{"compound": "bare cubic TaN(100), distorted", "system": "surface Ta atom (bonded to 5 N, and to Se of the adsorbate; 0.6 Å below the adsorbate-free surface's top heavy atom) beside reacted H2Se (split into HSe (on Ta) and H (on N)), coverage 0.65 per nm²", "method": "PBEsol ΔSCF on r2SCAN+rVV10 geometries", "remark": "its lab check passed, but had no case like this; the thin slab distorts; the surface is metastable, as it has a lower form; the slab is probably too thin, so it may be 0.4 eV off; its calibration, in a metal, may not carry over; other products may be lower", "EB(Ta 4f7/2) (EF = 0, calibrated to one experimental line) [eV]": 23.65}
{"compound": "clean Ta(110)", "system": "surface Ta atom (bonded to 10 Ta, and to Cl and Ta of the adsorbate; 0.1 Å above the adsorbate-free surface's top heavy atom; one of 2 alike) beside reacted TaCl5 (split into Cl3Ta (on Ta) and 2 × Cl (on Ta)), coverage 0.81 per nm²", "method": "r2SCAN ΔSCF on r2SCAN+rVV10 geometries", "remark": "its lab check passed, but had no case like this; other products may be lower", "EB(Ta 4f7/2) (EF = 0, calibrated to one experimental line) [eV]": 22.07, "XPS chemical shift of Ta 4f7/2 from the substrate component [eV]": 0.50, "ΔBE_initial(Ta 4f7/2) vs. substrate peak [eV]": 0.58, "final-state relaxation term in BE(Ta 4f7/2) − BE(substrate Ta 4f7/2) [eV]": -0.08}